First-principles data

Within HSE06 on r²SCAN geometries, an O atom (bonded to 1 In, 1 Ga and 1 Zn; to 1 In, 1 Ga and 2 Zn without the defect; 2.56 Å from the defect) at an O vacancy (charge 0; the missing O was bonded to 1 In, 1 Ga and 1 Zn; nearest metals In at 1.6 Å, Ga at 1.7 Å, Zn at 1.8 Å, In at 3.7 Å and Zn at 4.0 Å) in low-density amorphous InGaZnO₄ (4.75 g/cm³) (remark: such values missed their lab check; a learned potential made the glass; the sign means little, as η is near 1) is found to have a ¹⁷O quadrupole coupling C_Q (eQV_zz/h) of -4.89 MHz.